Q: What does r²SCAN+rVV10+SOC give for a sheet of Nb2CSSe?
A: The density of states within about 0.4 eV of the Fermi level is 0.259 states/eV per atom.

Q: What does DFT-LDA give for a Ta_In center (6-fold site) in In₃Se₄ [R3̄m, #166] (16.7% Ta)?
A: The density of states within about 0.4 eV of the Fermi level is 0.436 states/eV per atom.

Q: What does r²SCAN give for In₃Se₂ [R3̄m, #166]?
A: The density of states within about 0.4 eV of the Fermi level is 0.255 states/eV per atom.

Q: What does r²SCAN give for Ni₈SnAs₂ [P1̄, #2]?
A: The density of states within about 0.4 eV of the Fermi level is 0.694 states/eV per atom.

Q: What does HSE give for PtNi2Cu3Al6 [I4mm]?
A: The density of states within about 0.4 eV of the Fermi level is 0.201 states/eV per atom, the shear modulus (Hill average) is 66.47 GPa, the Young's modulus (Hill average) is 173.5 GPa, the elastic constant C11 is 263.0 GPa, the elastic constant C12 is 52.60 GPa and the elastic constant C13 is 127.0 GPa.

Q: What does optB86b-vdW+U+SOC give for Hf2TiVO8 [Pmmm]?
A: The density of states within about 0.4 eV of the Fermi level is 0.229 states/eV per atom, the largest spin moment on one atom is 1.015 μB and the largest orbital moment on one atom, in size is 0.031 μB.

Q: What does DFT-LDA give for a Rh_Pd⁰ center in RuRh₆Pd [P4/mmm, #123] (32-atom cell)?
A: The density of states within about 0.4 eV of the Fermi level is 1.261 states/eV per atom.

Task: estimate the GGA-PBEsol result for a Si_As center in CuZnAs [Cmc2₁, #36] (1 in 8).
Answer: density of states within about 0.4 eV of the Fermi level 0.119 states/eV per atom